crystal, symmetry, system, method, computed bandgap energy [eV], experimental value
SeTeZn₂, #156, -, WC, 0.31, "ZnSe0.5Te0.5 (alloy, F-43m): band gap 2.12 eV"
ScGe2SbTe5, P3m1, +1% uniaxial strain along [1-100], rev-vdW-DF2, 0.37, -
In2Al3P3As2, R3m, +0.8% biaxial strain in the (0001) plane, SCAN, 1.72, -
Cl₃I₂Na₅, #12, under biaxial strain of +1% in the (001) plane, HSE06@PBE, 4.37, -
Ba₂InNbO₆, #123, -, GW (G₀W₀@PBEsol), 1.80, -
Cl₆InLiTl₂, #164, -1% [0001] uniaxial strain, HSE06@PBE, 4.84, -
CsCl-type TlBr, Pm-3m, -, B3LYP, 2.79, "band gap 2.68 eV (CsCl type, indirect)"
AgAl, P-6m2, +1.6% biaxial strain in the (0001) plane, SCAN, 0.00, -
GeLaSi, #119, -, GGA-PBEsol, 0.00, -
C₆Si₅Sn, #156, -2% [0001] uniaxial strain, HSE06@PBE, 1.85, -
Br₂HHgNa, #47, under 5 GPa, GGA-PBEsol, 0.00, -
GeHfO₄, #115, -, r²SCAN, 1.40, -